- the aqueous cleavage of the Si-Ge bond of Si(GeH3)2(OH)-GeH3 (a cluster model of SiGe) by water (helped by H3PO4), 3 further explicit waters, etchant at 1 mol/L, direct path with no adduct: ωB97M-V/SMD//B3LYP-D4 (remark: this method missed its lab check) Gibbs energy of the reactant complex relative to the separated reactants (25 °C) 10.2 kJ/mol, Gibbs energy of the first transition state relative to the separated reactants (Si-O forms, Si-Ge breaks and H transfer, 25 °C) 96.5 kJ/mol, Gibbs energy of the intermediate relative to the separated reactants (with the bond broken and a new group on the center, 25 °C) 82.3 kJ/mol, Gibbs energy of the second transition state relative to the separated reactants (2 H transfers, 25 °C) 84.6 kJ/mol, Gibbs energy of the product complex relative to the separated reactants (25 °C) -51.0 kJ/mol
- aq. H$_{2}$O$_{2}$ oxidation of GeH$_{2}$(OH)-SnH$_{3}$ (Ge-Sn bond, GeSn cluster model), stepwise oxidation mechanism, 3 additional explicit waters, etchant concentration 1 mol/L: r2SCAN-D4/SMD//B3LYP-D4 (remark: this method missed its lab check) Gibbs energy of the reactant complex relative to the separated reactants (25 °C) 17.2 kJ/mol, Gibbs energy of the first transition state relative to the separated reactants (Ge-O forms and 2 H transfers, 25 °C) 74.4 kJ/mol, Gibbs energy of the intermediate relative to the separated reactants (adduct, 25 °C) 71.0 kJ/mol, Gibbs energy of the second transition state relative to the separated reactants (Sn-O forms, Ge-Sn breaks and O-O breaks, 25 °C) 93.7 kJ/mol, Gibbs energy of the product complex relative to the separated reactants (25 °C) -344.0 kJ/mol
- aqueous-phase hydrolysis of the Si-N linkage by water in the SiF$_{3}$-NHBH$_{2}$ cluster representing SiBN, microsolvated by 3 additional waters, in pure water, associative channel: PBE0-D3(BJ)/SMD//B3LYP-D4 (remark: this method missed its lab check) Gibbs energy of the reactant complex relative to the separated reactants (25 °C) 20.9 kJ/mol, Gibbs energy of the first intermediate relative to the separated reactants (adduct, 25 °C) 4.9 kJ/mol, Gibbs energy of the second transition state relative to the separated reactants (3 H transfers, 25 °C) 47.6 kJ/mol, Gibbs energy of the second intermediate relative to the separated reactants (adduct, 25 °C) 18.1 kJ/mol, Gibbs energy of the product complex relative to the separated reactants (25 °C) -29.9 kJ/mol
- aqueous-phase scission of the silicon–oxygen bond in Si(OSiH$_{3}$)(OH)F-OSiH$_{3}$ (a molecular model for SiO$_{2}$) by the H$_{2}$PO$_{4}$⁻ ion, 3 added explicit waters, c(etchant) = 1 mol/L, along the associative path: LC-ωPBE-D3(BJ)/SMD//B3LYP-D4 (remark: this method missed its lab check) Gibbs energy of the reactant complex relative to the separated reactants (25 °C) -2.2 kJ/mol, Gibbs energy of the first transition state relative to the separated reactants (Si-O forms, 25 °C) 19.2 kJ/mol, Gibbs energy of the intermediate relative to the separated reactants (adduct, 25 °C) 10.7 kJ/mol, Gibbs energy of the second transition state relative to the separated reactants (Si-O breaks and H transfer, 25 °C) 33.4 kJ/mol, Gibbs energy of the product complex relative to the separated reactants (25 °C) 14.6 kJ/mol
- aqueous-phase oxidation of Si(OH)$_{2}$F-CH$_{2}$SiH$_{3}$ at its Si-C bond by ethaneperoxoic acid (cluster model of either SiC or SiCO), stepwise oxidation mechanism, 3 additional explicit waters, etchant concentration 1 mol/L: r2SCAN-D4/SMD//B3LYP-D4 (remark: this method missed its lab check) Gibbs energy of the reactant complex relative to the separated reactants (25 °C) 12.2 kJ/mol, Gibbs energy of the intermediate relative to the separated reactants (adduct, 25 °C) 51.4 kJ/mol, Gibbs energy of the second transition state relative to the separated reactants (C-O forms, Si-C breaks, O-O breaks and H transfer, 25 °C) 88.4 kJ/mol, Gibbs energy of the product complex relative to the separated reactants (25 °C) -294.3 kJ/mol
- aq. H$_{2}$O$_{2}$ oxidation of In(OH)$_{2}$(H$_{2}$O)-AsH$_{2}$ (In-As bond, InAs cluster model), multi-step oxidation in 1 M etchant, no added explicit water molecules: ωB97M-V/SMD//B3LYP-D4 (remark: this method missed its lab check; includes the metal's uptake of water; the metal may hold too few waters) Gibbs energy of the reactant complex relative to the separated reactants (25 °C) 3.5 kJ/mol, Gibbs energy of the first intermediate relative to the separated reactants (with the bond whole and no new group other than water on the metal after the oxidant has split, 25 °C) -227.3 kJ/mol, Gibbs energy of the second intermediate relative to the separated reactants (with the bond whole and no new group other than water on the metal after the oxidant has split, 25 °C) -252.0 kJ/mol, Gibbs energy of the third transition state relative to the separated reactants (In-O forms, 25 °C) -241.2 kJ/mol, Gibbs energy of the third intermediate relative to the separated reactants (with the bond whole and a new group other than water on the metal after the oxidant has split, 25 °C) -252.0 kJ/mol, Gibbs energy of the fourth transition state relative to the separated reactants (In-As breaks, 25 °C) -236.0 kJ/mol
- Si–O bond cleavage in SiF$_{3}$-OTi(OH)$_{3}$ (titanium silicate cluster model) by HF$_{2}$⁻ in aqueous solution, 3 added explicit waters, c(etchant) = 1 mol/L, along the associative path: r2SCAN-D4/SMD//B3LYP-D4 (remark: this method missed its lab check; includes the metal's uptake of water; the metal may hold too few waters; forms with a further bridge, which can be much lower, were left out) Gibbs energy of the reactant complex relative to the separated reactants (25 °C) -4.3 kJ/mol, Gibbs energy of the first transition state relative to the separated reactants (Si-F forms and H transfer, 25 °C) 14.2 kJ/mol, Gibbs energy of the first intermediate relative to the separated reactants (adduct, 25 °C) -36.8 kJ/mol, Gibbs energy of the second transition state relative to the separated reactants (Si-F forms, 25 °C) -8.3 kJ/mol, Gibbs energy of the second intermediate relative to the separated reactants (adduct, 25 °C) -59.8 kJ/mol, Gibbs energy of the third transition state relative to the separated reactants (3 H transfers, 25 °C) -14.5 kJ/mol
- Si–O bond cleavage in Si(OSiH$_{3}$)(OH)$_{2}$-OH (SiO$_{2}$ cluster model) by HF with H$_{3}$PO$_{4}$ in aqueous solution, associative route in 1 M pre-associated etchant with 3 extra explicit solvent waters: r2SCAN-D4/SMD//B3LYP-D4 (remark: this method missed its lab check) Gibbs energy of the reactant complex relative to the separated reactants (25 °C) 14.1 kJ/mol, Gibbs energy of the first transition state relative to the separated reactants (Si-F forms and H transfer, 25 °C) 46.0 kJ/mol, Gibbs energy of the first intermediate relative to the separated reactants (adduct, 25 °C) 24.1 kJ/mol, Gibbs energy of the second transition state relative to the separated reactants (H transfer, 25 °C) 25.5 kJ/mol, Gibbs energy of the second intermediate relative to the separated reactants (adduct, 25 °C) 28.0 kJ/mol, Gibbs energy of the third transition state relative to the separated reactants (Si-O breaks, 25 °C) 38.8 kJ/mol